{"formula": "MgRh3In2", "sg": "P4/mmm", "case": "Cd substituting for In, 1 in 8", "xc": "OFR2", "remark": "doubtful: it includes the strain energy of another functional's geometry", "substitution energy [eV]": 0.77}
{"formula": "C54 TiSi2", "sg": "Fddd", "case": "In substituting for Ti, 1 in 12", "xc": "HLE17", "density of electronic states g(E) within roughly 0.4 eV on either side of the Fermi level [states/eV per atom]": 0.403}